wadsleyite (Mg2SiO4), Na interstitial defect / the study of a defect (r2SCAN, against HSE06's band edges, with one trapped carrier's self-interaction removed) / defect formation energy E_f (E_F at midgap, most favorable chemical potentials): 3.37 eV / formation energy of interstitial Na at mid-gap, referenced to elemental Na: 2.04 eV
BaPtAl (R-3m) / r2SCAN+rVV10 / enthalpy of formation: -0.72 eV/atom
Ag3ZrO6 (R-3) / r²SCAN / enthalpy of formation: -1.00 eV/atom
Ca20Si8O33(CO3)3 (P1), interstitial O / BEEF-vdW / binding energy (BE) of one additional O atom: 0.53 eV / relaxation volume Ω_rel of an interstitial oxygen atom: -7.0 Å^3 / change in total magnetic moment of the cell on adding one O atom: 0.00 μB
CdGe11Se12 (Pmc2_1) / r2SCAN+rVV10 / cell volume per atom: 24.0 Å³ per atom
Zr3NbMoMnGe3 (113) (Pmn2_1) / r²SCAN / surface energy σ: 1.78 J/m2
Hf2CN (Fd-3m) / r²SCAN / ρ: 13.19 g cm⁻³ / formation energy with respect to competing phases: 8 meV atom⁻¹ / cohesive energy per atom: 7.84 eV/atom / electronic density of states at the Fermi level N(E_F): 0.22 per eV per atom
CuCo3Te6 (P-31m), (0001) surface / RPBE / ΔE_ads(CH3) at the RPBE level: 0.75 eV